Computed values

r2SCAN+SOC predicts that PbPd2Sc2 (P4/mbm, no. 127) (under biaxial strain of +1.5% in the (110) plane) has an electronic density of states near the Fermi level (within about 0.2 eV) of 0.526 states/eV per atom.
OFR2 gives Mn (Pm-3n, no. 223) an electronic density of states near the Fermi level (within about 0.2 eV) of 1.772 states/eV per atom.
revTPSS gives ordered HfW0.5Mo0.5Cr (C2/m, no. 12) an electronic density of states near the Fermi level (within about 0.2 eV) of 0.551 states/eV per atom.
DFT-r2SCAN gives GaTi2C (R3m, no. 160) (+1% uniaxial deformation along [1-100]) an electronic density of states near the Fermi level (within about 0.2 eV) of 0.293 states/eV per atom, an average v_F of 4.771 10⁵ m/s, an energy relative to the unstrained structure of 1.274 meV atom⁻¹ and a uniaxial normal stress (compression negative) of 2.925 GPa.
DFT-PBEsol predicts that beta1-AlCu3 (Fm-3m, no. 225) (+1% uniaxial deformation along [111]) has an electronic density of states near the Fermi level (within about 0.2 eV) of 0.267 states/eV per atom, an average v_F of 11.76 10⁵ m/s, an energy relative to the unstrained structure of 0.943 meV atom⁻¹ and a uniaxial normal stress (compression negative) of 2.646 GPa.
rMS-RPBEl predicts that LaMnIn5 (P4/mmm) (-0.5% biaxial strain in the (100) plane) has an electronic density of states near the Fermi level (within about 0.2 eV) of 0.540 states/eV per atom, a spin polarisation near the Fermi level of -17.88 % and a largest local magnetic moment (spin contribution) of 3.345 Bohr magnetons.
DFT-PBEsol predicts that HfGe2 (Cmcm, no. 63) (-1% uniaxial deformation along [001]) has an electronic density of states near the Fermi level (within about 0.2 eV) of 0.275 states/eV per atom, an energy relative to the unstrained structure of 0.876 meV atom⁻¹ and a uniaxial normal stress (compression negative) of -1.718 GPa.
DFT (LDA) predicts that Cu2MoCl6 (R-3) (-1.5% biaxial strain in the (0001) plane) has an electronic density of states near the Fermi level (within about 0.2 eV) of 0.462 states/eV per atom, a spin polarisation near the Fermi level of 99.97 % and a largest local magnetic moment (spin contribution) of 1.632 Bohr magnetons.
PBEsol+SOC gives ordered Ni2Ge0.5Si0.5 (P4/mmm, no. 123) an electronic density of states near the Fermi level (within about 0.2 eV) of 0.399 states/eV per atom.
DFT-HSE06 predicts that AlAu5 (P4/mmm, no. 123) (under biaxial strain of +0.8% in the (001) plane) (remark: doubtful: it relaxed to a cell whose proportions differ from the given one's by over 8%) has an electronic density of states near the Fermi level (within about 0.2 eV) of 0.235 states/eV per atom, an energy relative to the unstrained structure of 0.423 meV atom⁻¹ and an avg. in-plane stress (+ = tension) of 0.689 GPa.
DFT-r2SCAN gives ordered IrNiGe1.5Si0.5 (Pm, no. 6) an electronic density of states near the Fermi level (within about 0.2 eV) of 0.232 states/eV per atom.
DFT-HSE06 predicts that CuFeHf4P2 (Pm, no. 6) has an electronic density of states near the Fermi level (within about 0.2 eV) of 0.377 states/eV per atom.
DFT-HSE06 predicts that NiPd2CuSn4 (C2/m) (-1.2% uniaxial strain along [001]) has an electronic density of states near the Fermi level (within about 0.2 eV) of 0.306 states/eV per atom, an energy relative to the unstrained structure of 0.589 meV atom⁻¹ and a uniaxial normal stress (compression negative) of -0.706 GPa.
DFT-HSE06 predicts that Zr5Sb (Cmmm) has an electronic density of states near the Fermi level (within about 0.2 eV) of 0.819 states/eV per atom.
v2-sregTM gives AgCuLi6Fe2 (Cm, no. 8) an electronic density of states near the Fermi level (within about 0.2 eV) of 0.469 states/eV per atom, a spin polarisation near the Fermi level of -31.47 % and a largest local magnetic moment (spin contribution) of 2.650 Bohr magnetons.
LAK predicts that TaVSiC3 (P3m1, no. 156) (+1% uniaxial deformation along [1-100]) has an electronic density of states near the Fermi level (within about 0.2 eV) of 0.411 states/eV per atom.